DFT results

- Al1 In2 Pd4 Pt1(201) surface (space group Pbam): RPBE (remark: on (201), C next to Pd, O to Al and Pd) barrier to splitting gaseous CO2 in RPBE 1.12 eV, transition-state energy for splitting CO2 in RPBE 1.12 eV
- Cu2 Ni13 V3(010) surface (space group Cmmm): RPBE (remark: on the Ni side of (010), next to Ni) barrier to splitting gaseous CO2 in RPBE 0.74 eV, transition-state energy for splitting CO2 in RPBE 0.74 eV, energy of CO2's fragments side by side in RPBE 0.63 eV
- Ge4 Mg1 Ni8 Zn11(001) surface (space group Cm): RPBE (remark: on the Zn side of (001), C next to Ni, O to Mg and Zn) barrier to splitting gaseous CO2 in RPBE 0.79 eV, energy of CO2's fragments side by side in RPBE 0.02 eV, transition-state energy for splitting CO2 in RPBE 0.79 eV
- Fe1 Ni2 Zn1(001) surface (space group Pmma): RPBE (remark: on (001), C next to Ni, O to Ni and Zn) barrier to splitting gaseous CO2 in RPBE 1.15 eV, transition-state energy for splitting CO2 in RPBE 1.15 eV, energy of CO2's fragments side by side in RPBE 0.32 eV
- Au4 Cu6 Pd2 Y1(001) surface (space group Immm): RPBE (remark: on the YPd2Au2 side of (001), nearest to Pd and Y) barrier to splitting gaseous CO2 in RPBE 0.81 eV, barrier to splitting adsorbed CO2 in RPBE 1.49 eV, transition-state energy for splitting CO2 in RPBE 0.81 eV, energy of CO2's fragments side by side in RPBE 0.37 eV